First-principles data

[TiO(OH)4]2- + C2H4O3 = [TiO(C2H2O3)(OH)2]2- + 2 H2O (aqueous), ligand, in any protonation state: glycolate / PBE0-D3(BJ)/SMD//B3LYP-D4 with no outer waters (remark: not checked against measurements, and ωB97M-V/SMD's mean absolute error on binding constants is 8.1 log units) / log10 of the equilibrium constant at 25 °C: 16.4
complexation reaction [TaO(OH)3(H2O)2] + C3H7NO2 ⇌ [TaO(C3H7NO2)(OH)3(H2O)] + H2O in aqueous medium, ligand, in any protonation state: L-alaninate / r²SCAN-D4/SMD//B3LYP-D4 with 12 explicit outer waters (remark: not checked against measurements, and ωB97M-V/SMD's mean absolute error on binding constants is 1.8 log units) / log10 of the equilibrium constant at 25 °C: 1.1
the aqueous equilibrium [VO(OH)3] + C6H6O2 ⇌ [VO(C6H5O2)(OH)2] + H2O, ligand, in any protonation state: catecholate / LC-ωPBE-D3(BJ)/SMD//B3LYP-D4 with no outer waters (remark: not checked against measurements, and ωB97M-V/SMD's mean absolute error on binding constants is 8.1 log units) / log10 of the equilibrium constant at 25 °C: -1.7
complexation reaction [Ti(OH)4(H2O)2] + HF ⇌ [TiF(OH)3(H2O)2] + H2O in aqueous medium / r²SCAN-D4/SMD//B3LYP-D4 with no outer waters (remark: not checked against measurements, and ωB97M-V/SMD's mean absolute error on binding constants is 8.1 log units) / log10 of the equilibrium constant at 25 °C: 11.8
exchange reaction HF + [CrOF4(OH)]⁻ ⇌ H2O + [CrOF5]⁻ in aq. solution / r²SCAN-D4/SMD//B3LYP-D4 with 12 explicit outer waters (remark: not checked against measurements, and ωB97M-V/SMD's mean absolute error on binding constants is 1.8 log units; a relaxation didn't converge; a species often fell apart among outer waters) / log10 of the equilibrium constant at 25 °C: -4.3
complexation reaction [ReO3(OH)(H2O)] + H2O2 ⇌ [ReO2(O2)(OH)(H2O)] + H2O in aqueous medium, ligand, in any protonation state: peroxide / DLPNO-CCSD(T)/CBS//B3LYP-D4 plus ωB97M-V/SMD solvation with no outer waters (remark: not checked against measurements, and ωB97M-V/SMD's mean absolute error on binding constants is 8.1 log units) / log10 of the equilibrium constant at 25 °C: -3.7
the aqueous equilibrium [Zr(OH)2(H2O)6]²⁺ + C2H4O2 ⇌ [Zr(C2H3O2)(OH)(H2O)6]²⁺ + H2O, ligand, in any protonation state: acetate / DLPNO-CCSD(T)/CBS//B3LYP-D4 plus ωB97M-V/SMD solvation with no outer waters (remark: not checked against measurements, and ωB97M-V/SMD's mean absolute error on binding constants is 8.1 log units) / log10 of the equilibrium constant at 25 °C: 0.9
reaction [RuF(OH)(H2O)4]²⁺ + HF ⇌ [RuF2(H2O)4]²⁺ + H2O in aqueous solution / PBE0-D3(BJ)/SMD//B3LYP-D4 with no outer waters (remark: not checked against measurements, and ωB97M-V/SMD's mean absolute error on binding constants is 8.1 log units) / log10 of the equilibrium constant at 25 °C: 0.1